{"formula": "transition state of the gas-phase protolysis Ni(CH2CHCH2)Cp + H2O2 → Ni(OOH)Cp + CH3CHCH2", "case": "via the spin-singlet route", "xc": "ωB97X-D3(BJ)", "imaginary frequency magnitude [1/cm]": 1310, "total Hirshfeld charge of the reactant 1 fragment [e]": 0.02}
{"formula": "activated complex in the gas-phase protolytic reaction between HfCl2F2 and HF that yields HfClF3 and HCl", "case": "via the spin-singlet route", "xc": "ωB97X-D3(BJ)", "imaginary frequency magnitude [1/cm]": 456, "total Hirshfeld charge of the reactant 1 fragment [e]": 0.04}
{"formula": "transition state of the gas-phase ligand exchange SiHCl3 + Si(CH3)3(N(CH3)2) → SiCl3N(CH3)2 + SiH(CH3)3", "case": "via the spin-singlet route", "xc": "ωB97X-D3(BJ)", "imaginary frequency magnitude [1/cm]": 173, "additional inter-reactant Si–Si bond distance [Å]": 2.84, "additional inter-reactant Si–Si bond order (Mayer)": 0.17, "total Hirshfeld charge of the reactant 1 fragment [e]": -0.15}
{"formula": "second transition state in the aqueous cleavage of the Zn-O bond of Zn(OH)(H2O)2-OZn(OH)(H2O)2 (a cluster model of an oxide of In, Ga, Zn or Sn, such as IGZO or ITO) by HF2⁻ with NH4⁺", "case": "3 further explicit waters, etchant at 1 mol/L, its parts already together, a path on which the metal first binds the new group; at this point: Zn-O breaks", "xc": "B3LYP-D4/C-PCM", "imaginary frequency magnitude [1/cm]": 94}
{"formula": "transition state of the gas-phase reaction MoCp2 + C6H5OH → MoH(OC6H5)Cp2", "case": "triplet path; second reactant: a molecular model of a phenolic hydroxyl; surface modeled: an oxidised carbon mask, or a resist", "xc": "ωB97X-D3(BJ)", "imaginary frequency magnitude [1/cm]": 782, "total Hirshfeld charge of the reactant 1 fragment [e]": 0.48, "fragment spin population of reactant 1": 1.83}
{"formula": "first transition state in the aqueous cleavage of the In-O bond of In(OH)2(H2O)-OSn(OH)3 (a cluster model of an oxide of In, Ga, Zn or Sn, such as IGZO or ITO) by oxalic acid", "case": "3 further explicit waters, etchant at 1 mol/L, a path on which the metal first binds the new group; at this point: In-O forms", "xc": "B3LYP-D4/C-PCM", "imaginary frequency magnitude [1/cm]": 101, "angle θ between the incipient bond and the bond to the leaving group (LG) [°]": 90}
{"formula": "transition state of the gas-phase abstraction Ru(MeCp)2 + OH → Ru(cyclo[C(CH2)CHCHCHCH])(MeCp) + H2O", "case": "doublet reaction channel", "xc": "ωB97X-D3(BJ)", "imaginary frequency magnitude [1/cm]": 962, "total Hirshfeld charge of the reactant 1 fragment [e]": 0.12, "fragment spin population of reactant 1": 0.37}
{"formula": "transition state of the gas-phase reaction CoCp(CO)2 + SiF(OSiH3)3 → CoF(CO)2 + Si(OSiH3)3(cyclo[CHCHCHCHCH])", "case": "triplet path, step 1 of 2; second reactant: a molecular model of a fluoride; surface modeled: silica", "xc": "ωB97X-D3(BJ)", "remark": "another of the model's groups binds in the highest saddle, which may lie too low", "imaginary frequency magnitude [1/cm]": 64, "additional inter-reactant Co–O bond distance [Å]": 2.10, "MBO of the extra Co–O bond between the two reactants": 0.28, "total Hirshfeld charge of the reactant 1 fragment [e]": 0.34, "fragment spin population of reactant 1": 1.96}
{"formula": "transition state of the gas-phase abstraction Cu(iPr-amd) + NH2 → Cu(CH3CH(CH3)NC(CH3)NC(CH3)CH3) + NH3", "case": "doublet path; iPr-amd: N,N'-diisopropylacetamidinate", "xc": "ωB97X-D3(BJ)", "imaginary frequency magnitude [1/cm]": 272, "additional inter-reactant Cu–N bond distance [Å]": 1.87, "MBO of the extra Cu–N bond between the two reactants": 0.73, "total Hirshfeld charge of the reactant 1 fragment [e]": 0.23, "fragment spin population of reactant 1": 0.81}
{"formula": "activated complex in the gas-phase protolytic reaction between RuO(OH)2F2 and H2O that yields RuO(OH)3F and HF", "case": "via the spin-singlet route", "xc": "ωB97X-D3(BJ)", "imaginary frequency magnitude [1/cm]": 588, "total Hirshfeld charge of the reactant 1 fragment [e]": -0.07}
{"formula": "the first transition state in the aqueous cleavage of the In-O bond of [In(OH)3-OSi(OH)3]⁻ (a cluster model of a silicate of In) by H2O2 (keeping its O-O bond)", "case": "3 further explicit waters, etchant at 1 mol/L, a path on which the metal first binds the new group; at this point: In-O forms", "xc": "B3LYP-D4/C-PCM", "imaginary frequency magnitude [1/cm]": 40, "angle θ between the incipient bond and the bond to the leaving group (LG) [°]": 91}
{"formula": "activated complex of the insertion MoBr4(g) + SiF2(g) → Mo(SiBrF2)Br3(g)", "case": "triplet PES, step 2/2", "xc": "ωB97X-D3(BJ)", "imaginary frequency magnitude [1/cm]": 22, "total Hirshfeld charge of the reactant 1 fragment [e]": -0.01, "fragment spin population of reactant 1": 1.92}
{"formula": "the first transition state in the aqueous cleavage of the Ga-O bond of Ga(OH)2(H2O)-OZn(OH)(H2O)2 (a cluster model of an oxide of In, Ga, Zn or Sn, such as IGZO or ITO) by H2O2 (keeping its O-O bond)", "case": "3 further explicit waters, etchant at 1 mol/L, a path on which the metal first binds the new group; at this point: Ga-O forms and H transfer", "xc": "B3LYP-D4/C-PCM", "imaginary frequency magnitude [1/cm]": 220}
{"formula": "the third transition state in the aqueous cleavage of the Zr-O bond of ZrF3-OZr(OH)3 (a cluster model of ZrO2) by H3PO4", "case": "3 further explicit waters, etchant at 1 mol/L, a path on which the metal first binds the new group; at this point: Zr-O forms", "xc": "B3LYP-D4/C-PCM", "imaginary frequency magnitude [1/cm]": 134, "interatomic distance r(Zr-O) for the developing bond [Å]": 2.984}
{"formula": "oxidative addition (OA) saddle point of the gas-phase reaction Ni(CO)3 + H2S → NiH(SH)(CO)3", "case": "via the spin-singlet route", "xc": "ωB97X-D3(BJ)", "imaginary frequency magnitude [1/cm]": 329, "total Hirshfeld charge of the reactant 1 fragment [e]": 0.30}
{"formula": "transition state of the gas-phase oxidative addition Ru(C2H5)Cp(CO) + PH3 → RuH(C2H5)(PH2)Cp(CO)", "case": "via the spin-singlet route", "xc": "ωB97X-D3(BJ)", "imaginary frequency magnitude [1/cm]": 628, "total Hirshfeld charge of the reactant 1 fragment [e]": -0.06}
{"formula": "transition state of the gas-phase abstraction Ni(dmap)2 + CH3 → Ni(CH3N(CH2)CH2CH(CH3)O)(dmap) + CH4", "case": "doublet path; dmap: 1-dimethylamino-2-propoxide", "xc": "ωB97X-D3(BJ)", "remark": "spin-contaminated", "imaginary frequency magnitude [1/cm]": 1782, "total Hirshfeld charge of the reactant 1 fragment [e]": 0.04, "fragment spin population of reactant 1": 0.49}
{"formula": "gas-phase transition state for the protolysis MoOCl4 + CH3C(O)OH → MoO(CH3C(O)O)Cl3 + HCl", "case": "via the spin-singlet route", "xc": "ωB97X-D3(BJ)", "imaginary frequency magnitude [1/cm]": 28, "total Hirshfeld charge of the reactant 1 fragment [e]": 0.05}
{"formula": "abstraction TS for Nb(CH3O)5(g) + NH2(g) → Nb(CH3O)4(HCHO)(g) + NH3(g)", "case": "doublet reaction channel", "xc": "ωB97X-D3(BJ)", "imaginary frequency magnitude [1/cm]": 875, "additional inter-reactant Nb–N bond distance [Å]": 2.35, "MBO of the extra Nb–N bond between the two reactants": 0.37, "total Hirshfeld charge of the reactant 1 fragment [e]": -0.09, "fragment spin population of reactant 1": 0.38}
{"formula": "activated complex through which IrCl3 and SiH2Cl2 exchange ligands in the gas phase to form IrHCl2 and SiHCl3", "case": "triplet PES, step 2/2", "xc": "ωB97X-D3(BJ)", "imaginary frequency magnitude [1/cm]": 105, "additional inter-reactant Ir–Si bond distance [Å]": 2.41, "MBO of the extra Ir–Si bond between the two reactants": 0.73, "total Hirshfeld charge of the reactant 1 fragment [e]": -0.04, "fragment spin population of reactant 1": 2.02}
{"formula": "activated complex in the gas-phase protolytic reaction between NbF5 and HBr that yields NbBrF4 and HF", "case": "via the spin-singlet route", "xc": "ωB97X-D3(BJ)", "imaginary frequency magnitude [1/cm]": 701, "total Hirshfeld charge of the reactant 1 fragment [e]": -0.03}
{"formula": "the transition state of the gas-phase ligand exchange Rh(acac)(cod) + SiH(CH3)3 → RhH(cod) + Si(CH3)3(OC(CH3)(CHC(CH3)(O)))", "case": "singlet path; acac: acetylacetonate, cod: 1,5-cyclooctadiene", "xc": "ωB97X-D3(BJ)", "imaginary frequency magnitude [1/cm]": 116, "additional inter-reactant Rh–Si bond distance [Å]": 2.83, "MBO of the extra Rh–Si bond between the two reactants": 0.20, "total Hirshfeld charge of the reactant 1 fragment [e]": 0.09}
{"formula": "transition state of the gas-phase silylation Rh(EtCp)(cod) + SiH4 → Rh(SiH3)(cod) + EtCpH", "case": "singlet path, step 1 of 2; EtCpH: 1-ethylcyclopentadiene, cod: 1,5-cyclooctadiene", "xc": "ωB97X-D3(BJ)", "imaginary frequency magnitude [1/cm]": 221, "additional inter-reactant Rh–H bond distance [Å]": 1.70, "MBO of the extra Rh–H bond between the two reactants": 0.30, "total Hirshfeld charge of the reactant 1 fragment [e]": -0.01}
{"formula": "transition state of the gas-phase reaction CoCp2 + Si(OCH3)(OSiH3)3 → Co(CH3O)Cp + Si(OSiH3)3(cyclo[CHCHCHCHCH])", "case": "doublet path, step 1 of 2; second reactant: a molecular model of a methoxy group; surface modeled: silica", "xc": "ωB97X-D3(BJ)", "remark": "another of the model's groups binds in the highest saddle, which may lie too low; spin-contaminated", "imaginary frequency magnitude [1/cm]": 37, "total Hirshfeld charge of the reactant 1 fragment [e]": 0.26, "fragment spin population of reactant 1": 0.98}